Calculated properties

* adsorbed H₂O₂ on θ-phase TaN(0001) with every next-layer N site taken by NH, coverage 1.12 per nm², intact: r²SCAN+rVV10 (remark: an idealized termination) shortest hydrogen bond (O-H···N, from the adsorbate's H to the acceptor) 2.09 Å, largest change in O-H bond length on adsorption 0.016 Å, largest change in O-O bond length on adsorption 0.002 Å